r2SCAN+rVV10 gives Ga$_{2}$PSe (R3m, rhombohedral) an average volume per atom of 22.3 Å3/atom.

r2SCAN+rVV10 gives BaSe2 (I4/mcm) a shear modulus G of 20 GPa and a Young's modulus (Y) of 53 GPa.

DD-RSH-CAM with spin-orbit coupling gives KNbTe2 (R3m) a calculated excess of the smallest direct bandgap over the fundamental bandgap at the DD-RSH-CAM level of 0.00 eV.

DFT-r2SCAN gives LiAlB4 (P6/mmm) (spin-orbit: if heavy) a logarithmic average phonon frequency ω$_{log}$ in r2SCAN, including any spin-orbit correction of 61.7 meV, a London magnetic penetration depth of the defect-free crystal (r2SCAN plus any SOC correction) of 38 nm, a clean-limit coherence length (r2SCAN, with any SOC correction) of 54 nm, a relative spread of the superconducting gap over the Fermi surface (r2SCAN, with any SOC correction) of 125 % and a λ⟨ω²⟩ (r2SCAN, with any SOC correction) of 3275 meV².

r2SCAN+U gives FeRh$_{3}$O$_{6}$ (R3, rhombohedral) a K$_{0}$ of 241 GPa.

r2SCAN+rVV10 gives ordered InSe$_{0.25}$S$_{0.75}$ (Pm, monoclinic) an E$_{form}$ of -0.69 eV per atom.

r2SCAN+rVV10 gives a (110)-oriented surface of Ga$_{5}$P$_{3}$Se$_{3}$ (Pmc2$_{1}$, orthorhombic) a surface formation energy of 0.68 J m-2.

DFT-r2SCAN gives Ti$_{6}$PtPb (Pmna, orthorhombic) an E$_{form}$ of -0.44 eV per atom.